DFT results

## cubic Al<sub>2</sub>Ta<sub>3</sub>C (P4<sub>1</sub>32, #213)
r²SCAN results
density: 11.50 g/cm³
energy above competing phases: -3 meV/atom
cohesive energy: 6.97 eV/atom
states at Fermi level: 0.28 per eV per atom

## orthorhombic Nb<sub>3</sub>TiC<sub>4</sub> (Cmmm, #65)
r²SCAN results
density: 7.08 g/cm³
energy above competing phases: 1 meV/atom
cohesive energy: 7.55 eV/atom
states at Fermi level: 0.36 per eV per atom

## rhombohedral InMg<sub>2</sub>SbO<sub>6</sub> (R3, #146)
r²SCAN results
density: 5.65 g/cm³
energy above competing phases: -3 meV/atom
cohesive energy: 4.79 eV/atom
experiment: InMg2SbO6 (rhombohedral Mg3TeO6 type, R-3): density 5.43 g/cm³ (X-ray density)

## hexagonal GaAuZr (P-6m2, #187)
r²SCAN results
density: 10.70 g/cm³
energy above competing phases: -38 meV/atom
cohesive energy: 4.66 eV/atom
states at Fermi level: 0.30 per eV per atom

## TiMoAl6 (P4/mmm)
r²SCAN results
density: 4.19 g/cm³
energy above competing phases: -1 meV/atom
cohesive energy: 4.38 eV/atom
states at Fermi level: 0.22 per eV per atom

## orthorhombic silicon monoselenide (Pnma, #62)
r2SCAN+rVV10 results
density: 4.11 g/cm³
cohesive energy: 3.91 eV/atom
states at Fermi level: 0.035 per eV per atom

## tetragonal CuZrGeSi (P4/nmm, #129)
r²SCAN results
density: 6.62 g/cm³
energy above competing phases: 17 meV/atom
cohesive energy: 5.06 eV/atom
states at Fermi level: 0.38 per eV per atom

## tetragonal In<sub>2</sub>MgY (I-42m, #121)
r²SCAN results
density: 5.68 g/cm³
energy above competing phases: 114 meV/atom
cohesive energy: 3.06 eV/atom
states at Fermi level: 0.70 per eV per atom

## tetragonal Cu<sub>2</sub>SrS<sub>2</sub> (I4<sub>1</sub>/amd, #141)
r²SCAN results
density: 4.19 g/cm³
energy above competing phases: 42 meV/atom
cohesive energy: 4.18 eV/atom

## rock-salt scandium monocarbide (Fm-3m, #225)
r²SCAN results
density: 3.69 g/cm³
energy above competing phases: 345 meV/atom
cohesive energy: 6.07 eV/atom
states at Fermi level: 0.68 per eV per atom
experiment: density 3.59 g/cm³

## Mg2ZnAs2 (P3m1)
r²SCAN results
density: 4.38 g/cm³
energy above competing phases: 9 meV/atom
cohesive energy: 2.73 eV/atom

## orthorhombic CoY<sub>3</sub> (Pnma, #62)
r²SCAN results
density: 5.12 g/cm³
energy above competing phases: 28 meV/atom
cohesive energy: 4.30 eV/atom
states at Fermi level: 0.98 per eV per atom

## hexagonal Nb<sub>3</sub>AsTe<sub>3</sub> (P6<sub>3</sub>/m, #176)
r²SCAN results
density: 7.16 g/cm³
energy above competing phases: -13 meV/atom
cohesive energy: 4.78 eV/atom
states at Fermi level: 0.35 per eV per atom

## tetragonal CuTa<sub>2</sub> (I4/mcm, #140)
r2SCAN+rVV10 results
density: 14.99 g/cm³
energy above competing phases: 29 meV/atom
cohesive energy: 6.91 eV/atom
states at Fermi level: 0.61 per eV per atom

## tetragonal Ti<sub>2</sub>ZrSb (P4<sub>2</sub>/mmc, #131), no spin
r²SCAN results
density: 6.68 g/cm³
cohesive energy: 4.79 eV/atom
states at Fermi level: 1.577 per eV per atom

## SrS3 (Pmma)
r²SCAN results
density: 3.19 g/cm³
energy above competing phases: 178 meV/atom
cohesive energy: 3.72 eV/atom

## TaNb3Te8 (P-6m2)
r2SCAN+rVV10 results
density: 7.44 g/cm³
energy above competing phases: 11 meV/atom
cohesive energy: 4.57 eV/atom
states at Fermi level: 0.44 per eV per atom

## rhombohedral sodium cyanate (R3m, #160)
r²SCAN results
density: 1.94 g/cm³
energy above competing phases: 79 meV/atom
cohesive energy: 5.12 eV/atom
experiment: density 1.937 g/cm³ (F5_1 type)

## orthorhombic RuZrGe (Ima2, #46)
r²SCAN results
density: 8.89 g/cm³
energy above competing phases: -113 meV/atom
cohesive energy: 6.14 eV/atom
states at Fermi level: 0.34 per eV per atom

## MnNi3Ge2 (P63/mmc)
r²SCAN results
density: 8.41 g/cm³
energy above competing phases: 29 meV/atom
cohesive energy: 4.43 eV/atom
states at Fermi level: 0.56 per eV per atom

## tetragonal Os<sub>2</sub>PrSi<sub>2</sub> (I4/mmm, #139)
r²SCAN results
density: 10.90 g/cm³
energy above competing phases: -92 meV/atom
states at Fermi level: 0.46 per eV per atom

## cubic PdBaO<sub>3</sub> (Pm-3m, #221)
r²SCAN results
density: 7.25 g/cm³
energy above competing phases: 183 meV/atom
cohesive energy: 4.40 eV/atom
states at Fermi level: 0.89 per eV per atom

## hexagonal Zr<sub>2</sub>Se (P6<sub>3</sub>/mmc, #194)
r²SCAN results
density: 6.60 g/cm³
energy above competing phases: 41 meV/atom
cohesive energy: 5.65 eV/atom
states at Fermi level: 0.47 per eV per atom

## cubic InHfCu<sub>2</sub> (Fm-3m, #225)
r²SCAN results
density: 10.91 g/cm³
energy above competing phases: -9 meV/atom
cohesive energy: 4.35 eV/atom
states at Fermi level: 0.30 per eV per atom